DFT results

[DFT-PBEsol] TiPtSi2 in Pmn21, (010) surface, 5.5 Å film: density of states within about 0.2 eV of the Fermi level = 0.812 states/eV per atom
[DFT-PBE] SnSi2O6 in C222 (remark: doubtful: it includes the strain energy of another functional's geometry): energy of formation = -2.29 eV per atom
[PBE+D3(BJ)] Hf2ZrSe6 in P-31m: volume = 24.3 Å³ per atom
[rev-vdW-DF2] ordered Zr0.5Ti0.5SeTe in Pm: density of states within about 0.4 eV of the Fermi level = 0.380 states/eV per atom
[PET-OMat-S (machine-learned potential)] KRbWCl6 in F-43m, vanadium dopant on a W site, 1 of 4 replaced: substitution energy = -2.01 eV
[PBE+D3] In2SeS in P63mc, sheet, 1 layer (remark: doubtful): ionization potential = 6.06 eV
[DFT-HSE06] CsBi in P21/c: computed widest gap near the Fermi level = 0.730 eV, computed gap between filled and empty levels = 0.730 eV
[DFT-r2SCAN] (11-20)-oriented RuCoNi surface in P3m1, d_slab = 6.4 Å (remark: doubtful: it includes the strain energy of another functional's geometry): surface energy = 2.43 J/m²
[PBE+D3] orthorhombic LaGaO3 in Pnma, (001) surface, 5.5 Å film (remark: doubtful: it includes the strain energy of another functional's geometry): surface energy = 1.30 J/m²
[PBE0@PBE] (110)-oriented gallium monophosphide surface, d_slab = 9.7 Å: electron affinity = 3.78 eV [expt.: electron affinity 3.45 eV (single crystal, (110) face, cleaved surface, approximate preliminary value, photoemission)]
[DFT (LDA)] Sb3GaSe2S2Te2, isolated sheet (remark: doubtful): ionization potential = 5.09 eV
[DFT-PBEsol] ordered Ta0.5Nb0.5C in P-6m2, neutral V_Nb center, 32-site supercell, all Δμ = 0 relative to the elemental phases: defect formation energy = 4.94 eV
[DFT-PBEsol] ordered BiSbSe0.5Te2.5 in Cm: volume = 31.6 Å³ per atom
[CHGNet 0.3.0 (machine-learned potential)] (110)-oriented cobalt metal surface in Fm-3m, d_slab = 20.0 Å: surface energy = 1.70 J/m² [expt.: Co (Fm-3m): mean surface energy 1.95 J/m² (solid-vapour, near melting point)]
[HSE06+D3(BJ)-ATM] (110)-oriented HfPtS2Se2 surface in Imm2, d_slab = 5.3 Å: electron affinity = 5.21 eV
[DFT (LDA)] NiCo2S4 in I41/amd: density of states within about 0.4 eV of the Fermi level = 0.528 states/eV per atom
[DFT-r2SCAN] (001)-oriented thorium digermanide surface in Cmcm, d_slab = 7.9 Å: computed band gap = 0.00 eV
[DFT-PBE] ordered Hf0.25Zr0.75O2 in I-42m, neutral O_i center, 24-atom host supercell: computed widest gap near the Fermi level = 4.025 eV, computed gap between filled and empty levels = 4.025 eV
[DFT-PBE] HfZrO4 in I-4m2, (100) surface, 8.0 Å film: ionization potential = 6.72 eV
[DFT-PBE] (11-20)-oriented WCo surface in P-6m2, d_slab = 5.4 Å: density of states within about 0.2 eV of the Fermi level = 1.137 states/eV per atom, spin polarisation near the Fermi level = -4.48 %, largest spin moment on one atom = 0.888 μB
[rVV10] H4FeMnO4 in P2/m, isolated sheet, 1 ML (remark: not the ground state): height between the outermost atoms = 4.055 Å, lattice constant a = 3.297 Å, lattice constant b = 5.736 Å
[DFT-PBE] boron monophosphide in P63/mmc, isolated sheet, 1 ML: ionization potential = 5.02 eV
[DFT-PBE] ordered Hf0.5Ti0.5N in P4/mmm, neutral H_i center, 32-atom host supercell: density of states within about 0.4 eV of the Fermi level = 0.402 states/eV per atom
[DFT-PBE] (110)-oriented C49 hafnium disilicide surface, d_slab = 7.1 Å: mean distance to the nearest neighbour = 2.521 Å, distance between the film's outermost nuclei = 5.932 Å, shortest distance between two atoms = 2.398 Å